{"compound": "Cu₃Co₃La₃Ca₂Li", "space_group": "C2, no. 5", "method": "DFT (LDA)", "remark": "doubtful: it includes the strain energy of another functional's geometry", "energy of mixing ΔE_mix (reference states: CaLaCoCu and LiLaCoCu, both in space group Amm2) [meV per atom]": 13.21}
{"compound": "Cu₃Co₃La₃CaLi₂", "space_group": "C2, no. 5", "method": "PET-OMat-S (machine-learned potential)", "remark": "doubtful: the cell and its end members may not have kept one structure", "energy of mixing ΔE_mix (reference states: CaLaCoCu and LiLaCoCu, both in space group Amm2) [meV per atom]": 6.906}